beta-Si3N4 (P63/m), As on Si's site, charge 0, spin 1/2, about Cs symmetry, nucleus: N with 2 Si at 1.73 Å and 1 As at 1.84 Å, 1.84 Å from the atom with the most spin by DFT-HSE06 (remark: this charge is never the stable one) -> isotropic ¹⁴N hyperfine coupling a 32.2 MHz, axial ¹⁴N hyperfine coupling b (A∥ = a + 2b) 3.49 MHz, quadrupole coupling eQVzz/h of ¹⁴N -3.06 MHz, field-gradient asymmetry η 0.78, net spin on the atom (in its Voronoi cell) 0.068 electrons, net s spin on the atom (in its PAW sphere) 0.011 electrons
w-AlN, native Al interstitial, charge 0, spin 1/2, about Cs symmetry, nucleus: N with 5 Al at 1.85 to 2.11 Å, 3.26 Å from the atom with the most spin by DD-PBE0 on HSE06 geometries -> isotropic ¹⁴N hyperfine coupling a 29.6 MHz, axial ¹⁴N hyperfine coupling b (A∥ = a + 2b) 2.80 MHz, quadrupole coupling eQVzz/h of ¹⁴N -1.86 MHz, net spin on the atom (in its Voronoi cell) 0.067 electrons
Si2N2O (Cmc21), vacancy of N, charge 0, spin 1/2, about C1 symmetry, nucleus: N with 3 Si at 1.71 to 1.72 Å, 4.67 Å from the atom with the most spin by PBEsol on HSE06 geometries (remark: a lower, rearranged state exists; the state is in doubt) -> isotropic ¹⁴N hyperfine coupling a 11.9 MHz, axial ¹⁴N hyperfine coupling b (A∥ = a + 2b) 2.76 MHz, quadrupole coupling eQVzz/h of ¹⁴N -1.67 MHz, net spin on the atom (in its Voronoi cell) 0.054 electrons
wurtzite GaN (P63mc, no. 186), H at an interstitial site neighboring the Ga vacancy, charge -1, spin 1/2, about C1 symmetry, nucleus: N with 4 Ga at 1.95 to 1.96 Å, 2.98 Å from the atom with the most spin, the lower in isotropic coupling's size of 2 such by PBEsol on HSE06 geometries -> isotropic ¹⁴N hyperfine coupling a 3.11 MHz, axial ¹⁴N hyperfine coupling b (A∥ = a + 2b) 1.94 MHz, quadrupole coupling eQVzz/h of ¹⁴N -0.11 MHz, net spin on the atom (in its Voronoi cell) 0.036 electrons